r2SCAN+rVV10 predicts that Li6PdBr8 (Fm-3m, cubic) has a theoretical smallest direct band-gap energy Eg,dir of 0.96 eV.
DFT (r2SCAN) gives LaCuO3 (Imma, orthorhombic) a theoretical VBM–CBM gap of 0.3 eV.
DFT (r2SCAN) gives Si3As2P (Amm2, orthorhombic) a volume per atom of 25 Å³ per atom.
DFT (r2SCAN) predicts that Rb2KGdCl6 (Fm-3m, cubic) has a total magnetic moment per atom of 0.7 μ_B/atom.
DFT (r2SCAN) predicts that NiFeN (P4/mmm, tetragonal) (remark: the magnetic order is undecided) has a largest local moment of 2.65 μ_B, a net magnetization of 1.15 T, a magnitude of the spin polarisation of the Fermi-level density of states of 24 % and a min(E_non-FM) − EFM of 2 meV per magnetic atom.
DFT (PBE) predicts that CuNiS4 (P2/m, monoclinic) has a ΔHf of -0.2 eV per atom.
DFT (r2SCAN) predicts that RbK2RhF6 (R3) has a volume per atom of 17 Å³ per atom.
r2SCAN+U+rVV10 gives Tl3CrCl5 (Cmcm, orthorhombic) a largest local moment of 3.49 μ_B, a net magnetization of 0.00 T and a min(E_non-FM) − EFM of -8 meV per magnetic atom.
DFT (r2SCAN) predicts that NaAgLuF5 (C222_1, orthorhombic) has a crystal density of 5.91 g/cm3 and a cohesive energy of 4.79 eV per atom.
r2SCAN+rVV10 gives Rb8O3 (Pm-3m) a total magnetic moment per atom of 0.0 μ_B/atom.
DFT (PBE) predicts that Li2AuTl (F-43m, cubic) has a ΔHf of -0.4 eV per atom.
DFT (r2SCAN) gives ThMnCo4 (F-43m, cubic) a ΔHf of -0.1 eV per atom.
r2SCAN+rVV10 predicts that CuMg2O2Cl2 (I4/mmm) has a total magnetic moment per atom of 0.0 μ_B/atom.
r2SCAN+rVV10 gives MnBi2 (I4/mcm, tetragonal) (remark: the magnetic order is undecided) a largest local moment of 4.06 μ_B, a net magnetization of 0.00 T, a magnitude of the spin polarisation of the Fermi-level density of states of 0.0 % and a min(E_non-FM) − EFM of -3 meV per magnetic atom.
DFT (r2SCAN) predicts that Ca3Mn3SnGe2 (P-62m, hexagonal) has a largest local moment of 4.21 μ_B, a net magnetization of 0.29 T, a magnitude of the spin polarisation of the Fermi-level density of states of 7 % and a min(E_non-FM) − EFM of -124.8 meV per magnetic atom.
r2SCAN+rVV10 predicts that CmWO3N (Cc) (species: N2, start: crystal) (remark: the crystal is unstable) has a decomposition energy per N2 released of -0.71 eV per molecule.